First-principles data

[DFT-r2SCAN] LaSc4Te6 (Cmcm): theoretical density = 5.78 g cm⁻³, energy relative to the most stable decomposition products = 43 meV atom⁻¹, cohesive energy = 4.53 eV/atom, DOS at the Fermi level = 0.52 per eV per atom
[r²SCAN+rVV10] RbSbBrF3 (P-1): theoretical density = 4.42 g cm⁻³, energy relative to the most stable decomposition products = -16 meV atom⁻¹, cohesive energy = 3.69 eV/atom; vs experimental value: density = 4.23 g/cm³ (triclinic, single crystal, measured density)
[DFT-r2SCAN] SrIrIn5 (P4/mmm): theoretical density = 8.28 g cm⁻³, energy relative to the most stable decomposition products = 28 meV atom⁻¹, cohesive energy = 3.39 eV/atom, DOS at the Fermi level = 0.30 per eV per atom
[DFT-r2SCAN] ThZr4 (I4/m): theoretical density = 7.98 g cm⁻³, energy relative to the most stable decomposition products = 60 meV atom⁻¹, cohesive energy = 5.67 eV/atom, DOS at the Fermi level = 1.19 per eV per atom
[r²SCAN+rVV10] I-Cu2WSe4: theoretical density = 6.32 g cm⁻³, energy relative to the most stable decomposition products = 2 meV atom⁻¹, cohesive energy = 4.28 eV/atom
[r²SCAN+rVV10] BiSb2Se4 (R-3m): theoretical density = 6.52 g cm⁻³, energy relative to the most stable decomposition products = 103 meV atom⁻¹, cohesive energy = 2.91 eV/atom, DOS at the Fermi level = 0.44 per eV per atom
[DFT-r2SCAN] Zr4CuZn (P4/mcc): theoretical density = 7.01 g cm⁻³, energy relative to the most stable decomposition products = 21 meV atom⁻¹, cohesive energy = 4.84 eV/atom, DOS at the Fermi level = 1.19 per eV per atom
[DFT-PBEsol] SrBi3O6 (R-3): theoretical density = 8.16 g cm⁻³, energy relative to the most stable decomposition products = 96 meV atom⁻¹, DOS at the Fermi level = 0.26 per eV per atom
[DFT-HSE06] Ba4ZrTi3O12 (I4mm): theoretical density = 6.12 g cm⁻³, energy relative to the most stable decomposition products = 7 meV atom⁻¹
[DFT-r2SCAN] ZnTi3N2 (P63/mmc): theoretical density = 5.53 g cm⁻³, energy relative to the most stable decomposition products = 43 meV atom⁻¹, cohesive energy = 5.59 eV/atom, DOS at the Fermi level = 0.38 per eV per atom
[DFT-r2SCAN] CdSc8S4 (I4/m): theoretical density = 3.71 g cm⁻³, energy relative to the most stable decomposition products = 85 meV atom⁻¹, cohesive energy = 4.76 eV/atom, DOS at the Fermi level = 0.66 per eV per atom
[DFT-r2SCAN] Ti8ON3 (C2/m): theoretical density = 4.97 g cm⁻³, energy relative to the most stable decomposition products = 20 meV atom⁻¹, cohesive energy = 6.12 eV/atom, DOS at the Fermi level = 0.86 per eV per atom
[r²SCAN+rVV10] Ag2SnSeS2 (Cmc21): theoretical density = 5.26 g cm⁻³, energy relative to the most stable decomposition products = 40 meV atom⁻¹, cohesive energy = 3.39 eV/atom
[r²SCAN+rVV10] Ba2Cu2ThTe5 (C2/m): theoretical density = 6.69 g cm⁻³, energy relative to the most stable decomposition products = -9 meV atom⁻¹, cohesive energy = 4.48 eV/atom
[r²SCAN+rVV10] CuC4N2H4Cl2 (C2/m): theoretical density = 2.45 g cm⁻³, energy relative to the most stable decomposition products = 219 meV atom⁻¹, cohesive energy = 4.55 eV/atom
[DFT-r2SCAN] HfB2O5 (P21/c): theoretical density = 6.85 g cm⁻³, energy relative to the most stable decomposition products = -24 meV atom⁻¹, cohesive energy = 7.16 eV/atom
[r²SCAN+U] GdTiO3 (Pnma): theoretical density = 7.09 g cm⁻³, energy relative to the most stable decomposition products = -60 meV atom⁻¹
[DFT-r2SCAN] ScInS3 (I41/amd): theoretical density = 3.63 g cm⁻³, energy relative to the most stable decomposition products = 29 meV atom⁻¹, cohesive energy = 4.51 eV/atom
[rev-vdW-DF2] NbMoS4 (R3m): theoretical density = 4.77 g cm⁻³, energy relative to the most stable decomposition products = 15 meV atom⁻¹, DOS at the Fermi level = 0.43 per eV per atom
[DFT-r2SCAN] Pr4Ni3C5 (C2/m): theoretical density = 6.76 g cm⁻³, energy relative to the most stable decomposition products = -2 meV atom⁻¹, DOS at the Fermi level = 0.45 per eV per atom
[r²SCAN+U] GaCrO3 (C2/c): theoretical density = 4.95 g cm⁻³, energy relative to the most stable decomposition products = 97 meV atom⁻¹
[revTPSS] V5Cr (Cmmm): theoretical density = 6.66 g cm⁻³, DOS at the Fermi level = 1.48 per eV per atom
[PBE0] K3HoSi2O7 (P63/mcm): theoretical density = 3.73 g cm⁻³, energy relative to the most stable decomposition products = -60 meV atom⁻¹
[r²SCAN+D4] Sb8Te9 (R-3m): theoretical density = 6.32 g cm⁻³, energy relative to the most stable decomposition products = -1 meV atom⁻¹, DOS at the Fermi level = 0.01 per eV per atom